With rMGGAC, we obtain for cubic Ba2MnNbO6 (Fm-3m) (spins ferromagnetic) an electronic density of states near the Fermi level (within about 0.4 eV) of 0.162 states/eV per atom, a spin polarisation of the electronic states near the Fermi level of 100 % and a maximum local spin moment of 3.848 μ_B.
With MACE-MPA-0+D3(BJ) (machine-learned potential), we obtain for rhombohedral BaBi2O4 (R-3m) (remark: without LO-TO splitting) a highest phonon wavenumber at q = 0 (without LO–TO splitting) of 640 cm-1.
Calculations on MnB (Cmcm) (+1% biaxial strain in the (001) plane) with HSE06 yield an electronic density of states near the Fermi level (within about 0.2 eV) of 0.259 states/eV per atom, a spin polarisation of the electronic states near the Fermi level of -5.43 % and a maximum local spin moment of 2.694 μ_B.
Calculations on tetragonal Pb3CdSe4 (P4/mmm) (+1% biaxial strain in the (100) plane) with r²SCAN (remark: doubtful: the gap is so narrow that the bands may be crossed or inverted) yield a theoretical Eg (direct) of 0.630 eV.